DFT results

[DFT-r2SCAN] FePd15Bi4 (P4/mmm): bandgap calculated with spin–orbit coupling (SOC) = 0.00 eV
[DFT-r2SCAN] orthorhombic IrFe5 (#65): bandgap calculated with spin–orbit coupling (SOC) = 0.00 eV
[DFT-r2SCAN] tetragonal Al6AuLa (#123): bandgap calculated with spin–orbit coupling (SOC) = 0.00 eV
[DFT-r2SCAN] Ba2AgSn2 (C2/m): bandgap calculated with spin–orbit coupling (SOC) = 0.00 eV